Calculated properties

r2SCAN run on K4Ca(CN2)3 (Im-3m, no. 229) finished: EFG V_zz (K) = -0.21 ×10²¹ V/m², EFG asymmetry parameter η at the K site = 0.00, magnitude of the K quadrupole coupling constant = 0.306 MHz, highest nuclear quadrupole resonance frequency of potassium = 0.153 MHz, EFG V_zz (Ca) = 0.00 ×10²¹ V/m², EFG V_zz (C) = -3.70 ×10²¹ V/m²
HSE06 run on K5NaCl6 (C2/m) finished: calculated smallest valence-to-conduction band separation at the same k-point = 6.53 eV, calculated band gap including spin-orbit coupling = 6.49 eV
r2SCAN run on Y2CoCuC (P4/mmm, no. 123) finished: avg. Bader vol. (Y) = 15.7 Å^3, avg. Bader vol. (Co) = 17.7 Å^3, avg. Bader vol. (Cu) = 25.4 Å^3, avg. Bader vol. (C) = 13.3 Å^3
r2SCAN run on NbPd6Al (P4/mmm, no. 123) finished: ρλ along the worst axis = 39.8 ×10⁻¹⁶ Ω m²